According to r2SCAN+U+rVV10, CoWI$_{5}$ (cobalt tungsten iodide) (#40) has a net moment of 0.00 μB per atom. At the r²SCAN level, AgLuS$_{2}$ (silver lutetium sulfide) (#14) shows a volume of 21.6 Å³ per atom. At the r²SCAN level, RbEu(CO3)2 (R-3) (remark: the magnetic order is undecided) shows a largest atomic moment of 5.97 μB, a magnetisation of 0.45 T and a lead of parallel spins over the best other order of 0.0 meV per magnetic atom. According to PBE, Nb4IrB4 (C2/m) (no spin) has a density of 9.44 g/cm³, a cohesive energy of 7.44 eV/atom and a states at Fermi level of 0.35 per eV per atom. At the r2SCAN+U+rVV10 level, V2O3F (Cc) shows an energy of formation of -2.67 eV per atom. At the an optimally tuned hybrid (PBE-based, with a spin-orbit correction) level, BaCd$_{2}$P$_{2}$ (barium cadmium phosphide) (#164) shows a calculated excess of the least direct gap over the band gap, by the optimally tuned hybrid of 0.00 eV. At the PBEsol level, the Sm-Hg compound Sm$_{3}$Hg$_{5}$ (#63) (remark: 4f moments left out) shows a net moment of 0.00 μB per atom. According to r²SCAN, Pb$_{5}$CuF$_{12}$ (lead copper fluoride) (#38) has an energy of formation of -2.43 eV per atom. According to r2SCAN, on the structure from r2SCAN+rVV10, of the electrons alone, RbSbAs (C2/m) has a refractive index in r2SCAN of 2.780 and a birefringence in r2SCAN of 0.661. According to r2SCAN+rVV10, LiSnTa$_{2}$S$_{4}$ (lithium tin tantalum sulfide) (#166) has an energy of formation of -1.22 eV per atom. According to PBE, Cs$_{5}$BiTe (cesium bismuth telluride) (#6) has a density of 3.19 g/cm³, an energy above competing phases of 74 meV/atom, a cohesive energy of 1.79 eV/atom and a states at Fermi level of 0.16 per eV per atom. According to r²SCAN, Rb(HF)F·H$_{2}$O (#7) has a net moment of 0.00 μB per atom. At the r2SCAN+rVV10 level, Ca$_{3}$Lu$_{2}$P$_{4}$ (calcium lutetium phosphide) (#12) shows a calculated least direct gap of 0.68 eV. At the HSE06 level, CuSi2P3 (Imm2) shows a calculated band gap of 0.29 eV. According to r2SCAN+rVV10, Be$_{2}$(BO$_{3}$)Br (#5) has an energy of formation of -2.51 eV per atom. At the r2SCAN+U level, Y-114 (#8) shows a calculated least direct gap of 1.01 eV. At the PBE level, Ta$_{2}$VCo$_{2}$Si$_{3}$ (tantalum vanadium cobalt silicide) (#36) shows a density of 9.51 g/cm³, a cohesive energy of 6.28 eV/atom and a states at Fermi level of 0.72 per eV per atom. According to r2SCAN+rVV10, LaTh2PS4 (Pnma) has a calculated least direct gap of 0.88 eV. According to G₀W₀@r2SCAN, manganese chromate (#63) has a least direct gap within one spin by G0W0 from r2SCAN of 1.40 eV, a splitting of the conduction edge between the spins by G0W0 from r2SCAN of 0.33 eV, a band gap by G0W0 from r2SCAN of 1.40 eV and a splitting of the valence edge between the spins by G0W0 from r2SCAN of 2.53 eV. According to PBE, SrCu3Mn4O12 (Im-3) has a largest atomic moment of 2.27 μB, a magnetisation of 0.54 T and a lead of parallel spins over the best other order of 38 meV per magnetic atom. At the r2SCAN+rVV10 level, CsScSe$_{2}$ (cesium scandium selenide) (#166) shows a calculated band gap of 1.61 eV. According to r2SCAN+U, SrLaTi$_{2}$O$_{6}$ (strontium lanthanum titanium oxide) (#44) has a net moment of 0.10 μB per atom. According to r²SCAN, CoIr (P4/mmm) has a volume of 12.6 Å³ per atom. At the r²SCAN level, ThGeTe (I4/mmm) shows a net moment of 0.00 μB per atom. According to r²SCAN, K2NaGaH6 (Fm-3m) has a net moment of 0.00 μB per atom. According to r2SCAN+rVV10, the Cs-Sn-Bi compound Cs$_{3}$Sn$_{3}$Bi (#160) has a net moment of 0.00 μB per atom. At the r²SCAN level, Ta2Ni3Si (P63/mmc) (no spin) shows an energy of formation of -0.48 eV per atom. At the PBE level, Ba$_{2}$OsO$_{6}$ (barium osmium oxide) (#225) shows a density of 6.53 g/cm³, an energy above competing phases of -60 meV/atom and a cohesive energy of 5.35 eV/atom. According to PBEsol+U+V, V$_{2}$F$_{5}$ (vanadium fluoride) (#15) (element: V) has a mean U by linear response of 6.01 eV, a mean V to the ligands by linear response of 1.31 eV and a d share of the valence-band top by PBEsol+U+V of 75 %. According to r²SCAN, MnAuAl (I4mm) has a density of 9.95 g/cm³, an energy above competing phases of 139 meV/atom, a cohesive energy of 3.69 eV/atom and a states at Fermi level of 0.42 per eV per atom. According to r²SCAN, ThTi$_{2}$N$_{4}$ (thorium titanium nitride) (#4) has a net moment of 0.00 μB per atom. According to r²SCAN, the Os-Be compound OsBe$_{3}$ (#139) has an energy of formation of -0.33 eV per atom.